Simulation summary

The (001) surface of ZrGeO4 (I41/a) (10.5 Å film) was studied in LDA, where its ionization potential equals 7.8 eV.

The (110) surface of θ-Al2O3 (C2/m) (8.6 Å film) was studied in PBE+D3(BJ), where its ionization potential equals 6.5 eV.

The (11-20) surface of MgZnO2 (P3m1) (4.9 Å film) was studied in PBE0@PBE, where its ionization potential equals 7.5 eV.

A (11-20)-oriented surface of SnSiGe2 (P3m1, no. 156) (6.2 Å film, hydrogen-capped) was studied in GGA-PBE, where its ionization potential equals 5.0 eV.

The (001) surface of ZnSnO3 (C2/m) (17.4 Å film) was studied in HSE06@PBE, where its ionization potential equals 9.1 eV.

A (11-20)-oriented surface of Sn2STe (R-3m, no. 166) (4.3 Å film) was studied in GGA-PBEsol, where its ionization potential equals 4.8 eV.

A (001)-oriented surface of PbWS4 (I41/a, no. 88) (15.5 Å film) was studied in PBEsol0, where its ionization potential equals 6.9 eV.

A (001)-oriented surface of WTiO4 (P21/c, no. 14) (9.9 Å film) was studied in r²SCAN, where its ionization potential equals 5.1 eV.

A (001)-oriented surface of GeSiO4 (P21/c, no. 14) (4.7 Å film) was studied in GGA-PBEsol, where its ionization potential equals 8.3 eV.

The (11-20) surface of MgSiN2 (P3m1) (4.7 Å film) was studied in HSE06@PBE, where its ionization potential equals 6.0 eV.

Within GGA-PBE, a (010)-oriented surface of Ba3Cd2Sb4 (C2/m, no. 12) (4.9 Å film) is found to have an ionization potential of 3.3 eV.

A two-dimensional (2D) nanosheet of 1T-tin(IV) selenide (P-3m1, no. 164) (4 layers) was studied in PBE+D3(BJ), where its ionization potential equals 5.9 eV.

Within HSE06@PBE, a (11-20)-oriented surface of SnGe2SeTe2 (P3m1, no. 156) (4.2 Å film) is found to have an ionization potential of 5.1 eV.

Within r²SCAN+rVV10, the (010) surface of HgP4 (P21/c) (13.0 Å film) is found to have an ionization potential of 5.1 eV.

Within r²SCAN+D3(BJ), a (110)-oriented surface of zincblende cuprous chloride (3.8 Å film) is found to have an ionization potential of 4.8 eV.

Within HSE06, a two-dimensional (2D) nanosheet of Ga3P3H2 (R3m, no. 160) (1 layer) (remark: doubtful) is found to have an ionization potential of 4.0 eV.